With r²SCAN, we obtain for Zr_Al in C16 Al2Cu (3.12% Zr) (remark: doubtful: the result may have an error that comes from the set-up or the analysis) a doped-site bond distance d_avg, averaged over the 15 nearest neighbours of 3.044 Å.